Task: estimate the rev-vdW-DF2 result for the reaction cymene* + O* → cyclo[C(CH(CH3)2)CHCHC(CH2)CHCH]* + OH* on Ru(0001) (cymene: p-cymene).
Answer: breaking C-H bond distance at the TS 1.46 Å, d(H–O) at the transition state for the incipient bond 1.39 Å, ν$_{imag}$ of the transition state (magnitude, slab frozen) 1428 1/cm, transition-state net Bader charge of the adsorbate -1.08 e and ZPE(TS) − ZPE(reactant state) -0.17 eV

Task: estimate the rev-vdW-DF2 result for the reaction CH3CH2OH* → CH3CHOH* + H* on Mo(110) precovered with 1.8 CH2CHCHCH2 per nm² (1.12 nm² cell).
Answer: breaking C-H bond distance at the TS 1.47 Å, ν$_{imag}$ of the transition state (magnitude, slab frozen) 1041 1/cm, transition-state net Bader charge of the adsorbate -0.42 e and ZPE(TS) − ZPE(reactant state) -0.19 eV

Task: estimate the rev-vdW-DF2 result for the reaction C$_{2}$H$_{2}$* + O* → CHC* + OH* on the Ir(211) surface.
Answer: breaking C-H bond distance at the TS 1.60 Å, d(H–O) at the transition state for the incipient bond 1.08 Å, ν$_{imag}$ of the transition state (magnitude, slab frozen) 420 1/cm, transition-state net Bader charge of the adsorbate -0.92 e and ZPE(TS) − ZPE(reactant state) -0.13 eV

Q: What does rev-vdW-DF2 give for the elementary step C$_{2}$H$_{2}$* + * → CHC* + H* on Rh(111)?
A: The breaking C-H bond distance at the TS is 1.61 Å, the ν$_{imag}$ of the transition state (magnitude, slab frozen) is 888 1/cm, the transition-state net Bader charge of the adsorbate is -0.44 e and the ZPE(TS) − ZPE(reactant state) is -0.17 eV.